First-principles data

SOGGA11 run on Zn₂SnGeAs₄ (I4̄) finished: harmonic mean of the directional hole effective masses = 0.067 m0, Voigt–Reuss–Hill shear modulus = 27.72 GPa, VRH Young's modulus = 72.90 GPa, frequency of the highest optical mode at Γ in the computed cell = 264.3 1/cm, mixing enthalpy with respect to I4̄2d ZnSnAs₂ and I4̄2d ZnGeAs₂ = 4.683 meV per atom, Poisson's ratio (Hill) = 0.315
HSE06 hybrid DFT run on Fe₄IrCoSi₂ (P4̄m2), aluminum-on-silicon substitution (Al_Si), substitution level 1/8 finished: electronic density of states near the Fermi level (within about 0.4 eV) = 0.240 states/eV per atom, spin polarization near the Fermi level = 17.29 %, net spin magnetic moment per cell = 47.01 μB, largest local magnetic moment (spin contribution) = 3.166 μB